Computed values

We ran DFT (r2SCAN) on Ga on In's site next to Ga on In's site in bixbyite In2O3 (Ia-3) (in its lowest form at each charge) (remark: the supercell may bias an open shell's anisotropy; not checked against measurements) and found that its lowest principal value of the elastic dipole (positive if it expands the crystal) (charge +1, Fermi level at the valence band top) is -17.3 eV, its middle principal value of the elastic dipole (positive if it expands the crystal) (charge +1, Fermi level at the valence band top) is -15.6 eV and its highest principal value of the elastic dipole (positive if it expands the crystal) (charge +1, Fermi level at the valence band top) is -12.8 eV.
We ran PBEsol ΔSCF on r2SCAN geometries on Hf on Al's site next to Mg on Al's site in wurtzite AlN (P63mc) (charge 0, atom: N with 2 Al at 1.86 Å, 1 Hf at 1.98 Å and 1 Mg at 2.07 Å, 2.0 Å from the defect) (remark: such values missed their lab check) and found that its core-level N 1s binding-energy shift (relative to the perfect crystal) is -0.33 eV.
When an O atom (bonded to 3 Ga; 3.68 Å from the defect) (the higher in coupling of 2 such) at an O vacancy (charge 0; the missing O was bonded to 4 Ga; nearest metals Ga at 2.0 Å, Ga at 2.1 Å, Ga at 2.3 Å, Ga at 2.3 Å and Ga at 3.1 Å) in Ga2O3 in the amorphous state is calculated with DFT (r2SCAN) (remark: such values missed their lab check; a learned potential made the glass), the quadrupole coupling C_Q of ¹⁷O is 5.42 MHz and the field-gradient asymmetry η is 0.51.
We ran r2SCAN ΔSCF on r2SCAN+rVV10 geometries on a surface Pt atom (bonded to 9 Pt, and to O of the adsorbate; level with the adsorbate-free surface's top heavy atom) beside intact adsorbed iPrOH on bare Pt(111) (coverage 0.94 per nm²) and found that its core-level Pt 4f7/2 binding energy (from the Fermi level, calibrated to one measured line) is 70.99 eV, its core-level Pt 4f7/2 binding-energy shift (relative to the substrate's own line) is -0.08 eV, its initial-state part of the Pt 4f7/2 shift (relative to the substrate's own line) is -0.05 eV and its final-state (screening) part of the Pt 4f7/2 shift (relative to the substrate's own line) is -0.03 eV.
When an Au_Si center in zinc-blende GeSi (ordered host, 1×10²⁰ defects per cm³ in charge state +1, excluding free-carrier scattering) is calculated with HSE06 (partly with r2SCAN force constants) + T-matrix and Boltzmann transport (remark: the same calculation in r2SCAN missed its lab check on dopants that give free carriers; rough, as its electronic state depends on the k-points; the real, disordered material conducts heat much less well; rough, as an atom is too loosely held to be harmonic; the force constants are rough), the lattice thermal conductivity at 200 K is 18.5 W/(m K), the lattice thermal conductivity at 400 K is 15.8 W/(m K) and the lattice thermal conductivity at 600 K is 13.7 W/(m K).
We ran DFT (PBEsol) on the band of the antisymmetric Si-C stretch of CH3 bonded to Si (mixed with the rock of CH3 bonded to Si; one mode per cell) at the reacting site after the step SiMe3(NMe2) → SiMe3* + NMe2* on bare InAs(110) (1.6 nm² cell) (remark: not checked against measurements; the product may have lower forms) and found that its infrared intensity (per cell, field normal to the surface) is 0.2 km/mol.
We ran DFT (LDA) on a bilayer of ZrSSe (S-Zr-Se from the bottom) on ZrS2 in AbC BaC stacking (sites lettered from the bottom, anions in capitals, strained to a common lattice) (remark: not checked against measurements) and found that its energy relative to AbC AcB stacking is -1.88 meV per unit cell, its interlayer spacing between the facing atomic planes is 2.854 Å, its electrostatic potential step (vacuum above minus below) is -88.7 mV, its interlayer shear mode of rigid layers is 15.0 cm-1 and its interlayer breathing mode of rigid layers is 39.6 cm-1.
We ran LAK on r2SCAN geometries on an O atom (bonded to 1 Ga and 2 Zn; to 1 Ga and 3 Zn without the defect; 2.85 Å from the defect) at an O vacancy holding one H (charge -1; as H on metal; the missing O was bonded to 1 Ga and 2 Zn; nearest metals Zn at 1.5 Å, Zn at 2.1 Å, Ga at 2.7 Å, Ga at 2.9 Å and Ga at 3.4 Å) in a-Ga-Zn-O (cation ratio Ga:Zn = 1:1) (remark: such values missed their lab check; a learned potential made the glass; metals trap two of the electrons) and found that its quadrupole coupling C_Q of ¹⁷O is 4.49 MHz.
We ran PBEsol on r2SCAN+rVV10 geometries on (0001)-oriented wurtzite Ga0.67Sc0.33N between short-circuited aluminum-terminated NiAl(001) electrodes (8-cation-layer monodomain film, minority cations ordered in zigzag chains, sharp interfaces, CsCl-structure NiAl electrodes strained to the film lattice) (remark: the same calculation in r2SCAN+rVV10 missed its lab check; includes any change in the interface's bonding) and found that its change in the electron barrier on polarization switching (pointing away from the electrode minus toward it) is -0.93 eV.
We ran HSE06 on r2SCAN geometries on an In atom (with a share of the trapped electrons; neighbours O at 2.06, 2.13, 2.25 and 2.27 Å; nearest metal Zn at 3.18 Å; 1.96 Å from the defect) at an O vacancy with one H 3.2 Å away (charge -1; as H on metal; the missing O was bonded to 1 In, 1 Ga and 1 Zn; the metals nearest to the vacant site are In at 1.7 Å, In at 2.0 Å, In at 2.3 Å, Zn at 2.3 Å and Zn at 3.7 Å) in amorphous In-Ga-Zn-O (In:Ga:Zn = 5:1:6) (remark: such values missed their lab check, which had only other elements; a learned potential made the glass; the structure isn't a minimum in HSE06; metals trap two of the electrons, and in HSE06 such forms are almost never as stable as charge +1) and found that its quadrupole coupling C_Q of ¹¹⁵In is 259 MHz and its field-gradient asymmetry η is 0.56.
When a Co_i center in tetragonal hafnium oxide (No. 137) is calculated with DFT (r2SCAN) (remark: this charge state isn't settled), the Bader charge of the Co atom (defect charge +7) is 1.70 e, the Bader charge of the Co atom (defect charge +6) is 1.57 e, the Bader charge of the Co atom (defect charge +5) is 1.36 e, the Bader charge of the Co atom (defect charge +3) is 1.36 e, the Bader charge of the Co atom (defect charge +2) is 1.22 e and the Bader charge of the Co atom (defect charge +1) is 0.83 e.
When V_O–N_O in bixbyite yttrium oxide (charge 0, C1 symmetry, local vibrational mode: the only one, mainly a stretch of Y-N) is calculated with DFT (r2SCAN) (remark: its lab check passed, but had no case like this; may lie within the host's longitudinal optical band), the isotope shift of the harmonic wavenumber (¹⁵N in place of ¹⁴N at the defect's N) is -13.5 cm-1.